Computed values

* BNb2Si [P6_3/mmc]: DFT (PBEsol) reflectance at 589 nm 48.13 %, refractive index at 589 nm 3.699, extinction coefficient at 589 nm 2.539, refractive index at 193 nm 1.720, extinction coefficient at 193 nm 2.304
* CePt4 [I4/mmm]: r2SCAN meta-GGA reflectance at 589 nm 61.78 %, refractive index at 589 nm 4.059, extinction coefficient at 589 nm 4.109, refractive index at 193 nm 1.204, extinction coefficient at 193 nm 2.050
* GaNbW [I4mm]: DFT (PBEsol) reflectance at 589 nm 50.06 %, refractive index at 589 nm 3.953, refractive index at 193 nm 1.711, extinction coefficient at 193 nm 3.005
* Ti6GeSb [Amm2], 1 + 1 superlattice: DFT (PBEsol) reflectance at 589 nm 55.61 %, refractive index at 589 nm 3.135, extinction coefficient at 589 nm 3.339, refractive index at 193 nm 1.516, extinction coefficient at 193 nm 2.460
* SSeTi [Imma], 1/1 superlattice: r2SCAN meta-GGA reflectance at 589 nm 36.46 %, refractive index at 589 nm 2.514, extinction coefficient at 589 nm 1.865, refractive index at 193 nm 0.943, extinction coefficient at 193 nm 1.524
* Mn4Pt [I4/m]: DFT (PBEsol) (remark: not the ground state; doubtful: two programs disagree under PBEsol) reflectance at 589 nm 70.95 %, extinction coefficient at 589 nm 5.418, extinction coefficient at 193 nm 2.378
* rutile titanium(IV) oxide: HSE06+BSE reflectance at 589 nm 21.67 %, refractive index at 589 nm 2.742 [expt.: refractive index = 2.8 (rutile, at 550 nm, mean index)]
* AgPdRhZr [Pmmm]: DFT (PBEsol) reflectance at 589 nm 62.58 %, refractive index at 589 nm 6.004, extinction coefficient at 589 nm 3.889, refractive index at 193 nm 1.200, extinction coefficient at 193 nm 2.021
* ZrNb2N [P4/nmm]: r2SCAN meta-GGA reflectance at 589 nm 59.46 %, refractive index at 589 nm 2.532, extinction coefficient at 589 nm 3.537, refractive index at 193 nm 1.383, extinction coefficient at 193 nm 2.286
* Ru4SiV2Zn [P4/mmm], 1/1 superlattice: DFT (PBEsol) reflectance at 589 nm 64.96 %, refractive index at 193 nm 1.193, extinction coefficient at 193 nm 2.301
* AlGaSnBi2 [P4/mmm], 2 + 2 superlattice: r2SCAN meta-GGA (remark: doubtful: it relaxed to a cell whose proportions differ from the given one's by over 8%) reflectance at 589 nm 71.18 %, refractive index at 589 nm 2.618, extinction coefficient at 589 nm 4.821, refractive index at 193 nm 0.421, extinction coefficient at 193 nm 2.070
* Hg3S2Te2Zn [P3m1]: AM05 reflectance at 589 nm 32.14 %, refractive index at 589 nm 3.405, extinction coefficient at 589 nm 0.817, refractive index at 193 nm 1.710, extinction coefficient at 193 nm 1.881